## ZnIrSbS2 [Pca21]
G0W0 with the Wannier-Mott model (from r2SCAN) results
remark: with the binding by the Wannier-Mott model
lowest G₀W₀-BSE excitation energy at Q = 0: 2.28 eV

## BN (boron nitride) [F-43m]
G0W0 with the Bethe-Salpeter equation (from r2SCAN) results
lowest G₀W₀-BSE excitation energy at Q = 0: 11.19 eV
computed Eb of the optical-gap exciton: 0.38 eV

## ilmenite SnTiO3
G0W0 with the Bethe-Salpeter equation (from r2SCAN) results
lowest G₀W₀-BSE excitation energy at Q = 0: 3.03 eV
computed Eb of the optical-gap exciton: 0.27 eV

## HgTc2O8 [P-3]
G0W0 with the Bethe-Salpeter equation (from r2SCAN) results
lowest G₀W₀-BSE excitation energy at Q = 0: 3.19 eV
lowest singlet exciton binding energy based on G0W0 quasiparticle energies: 1.31 eV

## GaLaN2 [Pbca]
G0W0 with the Wannier-Mott model (from r2SCAN) results
lowest G₀W₀-BSE excitation energy at Q = 0: 3.09 eV

## zinc-blende aluminum nitride
G0W0 with the Bethe-Salpeter equation (from r2SCAN) results
lowest G₀W₀-BSE excitation energy at Q = 0: 6.10 eV
computed Eb of the optical-gap exciton: 0.22 eV

## TaBi3O7 [C222_1]
G0W0 with the Bethe-Salpeter equation (from r2SCAN) results
lowest G₀W₀-BSE excitation energy at Q = 0: 3.42 eV
lowest singlet exciton binding energy based on G0W0 quasiparticle energies: 0.24 eV

## RbAu (rubidium auride) [Pm-3m]
G0W0 with the Wannier-Mott model (from r2SCAN) results
lowest G₀W₀-BSE excitation energy at Q = 0: 3.05 eV

## zinc-blende GaN [F-43m]
G0W0 with the Wannier-Mott model (from r2SCAN) results
lowest G₀W₀-BSE excitation energy at Q = 0: 3.27 eV

## VO2Cl [Pnma]
G0W0 with the Bethe-Salpeter equation (from r2SCAN) results
lowest G₀W₀-BSE excitation energy at Q = 0: 2.30 eV
lowest singlet exciton binding energy based on G0W0 quasiparticle energies: 1.73 eV

## NaBr2Cl [Pnma]
G0W0 with the Bethe-Salpeter equation (from r2SCAN) results
lowest G₀W₀-BSE excitation energy at Q = 0: 2.44 eV
lowest singlet exciton binding energy based on G0W0 quasiparticle energies: 1.13 eV